{"compound": "C7H8O2S", "space_group": "P21/c", "method": "r2SCAN+rVV10 shifted to the HSE06 gap", "onset of direct absorption at 1 per μm [eV]": 5.21, "calculated onset above band gap [eV]": 0.01, "onset of direct absorption at 10 per μm [eV]": 5.23, "direct absorption at 589 nm [per μm]": 0.00, "efficiency of an ideal solar cell 0.5 μm thick by direct absorption [%]": 0.0}
{"compound": "CoBiSb", "space_group": "Pmn21", "method": "DFT (r2SCAN)", "resistivity times mean free path along worst axis [×10⁻¹⁶ Ω m²]": 44.8}
{"compound": "Y8P3Te3S", "space_group": "R-3m", "method": "r2SCAN+rVV10", "interband ε2 (3 eV)": 6.7, "interband ε2 (5 eV)": 8.0}
{"compound": "La3Rh2Si3", "space_group": "Cmcm", "method": "DFT (r2SCAN)", "nearest neighbours (Rh–Si) [Å]": 2.38, "nearest neighbours (La–Si) [Å]": 2.97}
{"compound": "VO3", "space_group": "C2/m", "method": "r2SCAN+rVV10 shifted to the HSE06 gap", "calculated onset above band gap [eV]": 1.67, "onset of direct absorption at 10 per μm [eV]": 4.32, "direct absorption at 589 nm [per μm]": 0.63, "efficiency of an ideal solar cell 0.5 μm thick by direct absorption [%]": 6.4}
{"compound": "Ti5VMn6", "space_group": "Immm", "method": "DFT (r2SCAN)", "site moments (V) [μB]": -1.78}
{"compound": "NbMnGa", "space_group": "Imma", "method": "DFT (r2SCAN)", "magnetic moment [μB/atom]": 0.00}
{"compound": "Ba4Ga3Si", "space_group": "Pmm2", "method": "DFT (r2SCAN)", "mean Bader charge (Ba) [e]": 1.12, "mean Bader charge (Ga) [e]": -1.02, "mean Bader charge (Si) [e]": -1.42}
{"compound": "hexagonal MnNiGe", "method": "DFT (r2SCAN)", "volume [Å³/atom]": 13.1}
{"compound": "BaCaAs2", "space_group": "P-62m", "method": "r2SCAN+rVV10", "formation energy [eV/atom]": -1.26}
{"compound": "K4OsO4", "space_group": "I4/m", "method": "hybrid DFT (HSE06)", "calculated least direct gap [eV]": 2.32}
{"compound": "PtRhSe4", "space_group": "P2/m", "method": "r2SCAN+rVV10", "remark": "metallic, and in good metals electrons carry most of the heat", "bulk over shear modulus": 1.99, "longitudinal sound speed [km/s]": 3.65, "transverse sound speed [km/s]": 2.00, "mean sound speed [km/s]": 2.23, "Debye temperature [K]": 245, "minimum lattice thermal conductivity [W/(m K)]": 0.58}
{"compound": "LiCe5S8", "space_group": "I-4", "method": "DFT (r2SCAN)", "energy above hull [meV/atom]": 15, "cohesive energy [eV/atom]": 5.53, "density [g/cm³]": 4.99}
{"compound": "Mg2InAl", "space_group": "R-3m", "method": "DFT (r2SCAN)", "nearest neighbours (Mg–Al) [Å]": 2.95, "nearest neighbours (Mg–In) [Å]": 3.11}
{"compound": "Sr3Au4Ge4", "space_group": "Immm", "method": "DFT (r2SCAN)", "reflectance (450 nm) [%]": 45, "reflectance (550 nm) [%]": 51, "reflectance (633 nm) [%]": 61, "reflectance (650 nm) [%]": 63}
{"compound": "Y4MnOS6", "space_group": "P63mc", "method": "hybrid DFT (HSE06)", "calculated band gap [eV]": 3.13}
{"compound": "NaOH", "space_group": "P21/m", "method": "hybrid DFT (HSE06)", "calculated least direct gap [eV]": 5.37, "calculated band gap with spin-orbit coupling [eV]": 5.37}
{"compound": "Ba2(CN2)ICl", "space_group": "Cm", "method": "r2SCAN+rVV10", "mean Bader basin volume (Ba) [Å³]": 27.6, "mean Bader basin volume (C) [Å³]": 7.5, "mean Bader basin volume (N) [Å³]": 19.4, "mean Bader basin volume (I) [Å³]": 55.8, "mean Bader basin volume (Cl) [Å³]": 36.4}
{"compound": "Rb2MnFeCl6", "space_group": "Immm", "method": "hybrid DFT (HSE06)", "sizes of the largest moments within atomic spheres (Mn) [μB]": 4.44, "sizes of the largest moments within atomic spheres (Fe) [μB]": 3.58}
{"compound": "BaZn3", "space_group": "P63/mmc", "method": "DFT (r2SCAN)", "interband ε2 (3 eV)": 11, "interband ε2 (5 eV)": 5.4}
{"compound": "B2 ZrCo", "space_group": "Pm-3m", "method": "DFT (r2SCAN)", "plasma frequency [eV]": 5.11, "rms Fermi velocity [×10⁵ m/s]": 5.64, "resistivity times mean free path [×10⁻¹⁶ Ω m²]": 10.9, "spin polarisation of current [%]": 44}
{"compound": "Y5Au4Ga", "space_group": "P4/mmm", "method": "DFT (r2SCAN)", "resistivity times mean free path along worst axis [×10⁻¹⁶ Ω m²]": 22.9}
{"compound": "Na6Si2Se7", "space_group": "C2/c", "method": "r2SCAN + SOC", "valence spin splitting [meV]": 0.00, "valence spin splitting coefficient α [eV Å]": 0.00, "conduction spin splitting [meV]": 0.00, "conduction spin splitting coefficient α [eV Å]": 0.00}
{"compound": "SrV2O4", "space_group": "Pmmn", "method": "r2SCAN+U", "hole mass (along c) [m_e]": 2.0, "hole mass (along a) [m_e]": 3.3}